{"formula": "α-quartz SiO2", "case": "point defect F_i, at the defect's most favorable μ limit", "xc": "r2SCAN with HSE06 band edges", "formation energy with Fermi level in mid gap [eV]": 1.56}
{"formula": "monoclinic ZnC4O4·2H2O", "sg": "C2/c", "case": "point defect Vac_Zn^{0}, Zn-rich regime", "xc": "r2SCAN", "formation energy [eV]": 7.07}
{"formula": "orthorhombic La3BO3N2", "sg": "Pnma", "case": "point defect Vac_N, on the 4c site with fractional coordinates (0.24, 0.25, 0.3)", "xc": "HSE06", "remark": "further charges may be stable", "transition level above valence band (+3/+2) [eV]": 1.39, "transition level below conduction band (+3/+2) [eV]": 0.76, "transition level above valence band (+2/+1) [eV]": 1.43, "transition level below conduction band (+2/+1) [eV]": 0.72}
{"formula": "monoclinic BaBiBS4", "sg": "C2/m", "case": "point defect S_B", "xc": "r2SCAN with HSE06 band edges", "transition level above valence band (+1/-1) [eV]": 1.40, "transition level below conduction band (+1/-1) [eV]": 1.39}
{"formula": "tetragonal LaIr4B4 (110)", "sg": "P4_2/n", "case": "outermost layer a half-occupied layer of La, subsurface B", "xc": "r2SCAN", "surface energy [J/m2]": 1.88}
{"formula": "Ti3BrCl7", "sg": "P1", "xc": "r2SCAN+U+rVV10", "energy above hull [meV/atom]": 7, "density [g/cm³]": 2.98}
{"formula": "monoclinic AuGeAs", "sg": "C2", "case": "self-trapped hole", "xc": "r2SCAN", "remark": "no self-trapped carrier was found", "trapping energy [eV]": 0.00}
{"formula": "tetragonal ordered ZnSe0.2S0.8", "sg": "I-4m2", "xc": "r2SCAN", "calculated band gap [eV]": 2.43}